Calculated properties

Co2ZnGe in Fm-3m
functional: DFT (r2SCAN)
shear modulus: 84.0 GPa
Young's modulus: 219 GPa
Poisson ratio: 0.30
density: 9.22 g/cm³
hydrostatic bulk modulus: 187 GPa
universal anisotropy index: 0.51

MgPtAl₃ in P2₁/m
functional: DFT (r2SCAN)
shear modulus: 23.3 GPa
Young's modulus: 63.3 GPa
Poisson ratio: 0.36
density: 5.64 g/cm³
hydrostatic bulk modulus: 57.3 GPa
universal anisotropy index: 17

ErIrGa in Pnma
functional: DFT (r2SCAN)
shear modulus: 37.6 GPa
Young's modulus: 103 GPa
Poisson ratio: 0.38
density: 12.9 g/cm³
hydrostatic bulk modulus: 139 GPa
universal anisotropy index: 1.0

LaTiNbO₆ in C2
functional: DFT (r2SCAN)
shear modulus: 54.9 GPa
Young's modulus: 144 GPa
Poisson ratio: 0.31
density: 5.27 g/cm³
hydrostatic bulk modulus: 118 GPa
universal anisotropy index: 0.83